DFT results

ωB97X-D3(BJ) predicts that gaseous V(SiMe3)Cl3⁺ (triplet, rearranged, cation of: trichloro(trimethylsilyl)vanadium) has a V–Si separation of 3.086 angstrom and a shortest V–Cl interatomic distance of 2.129 angstrom.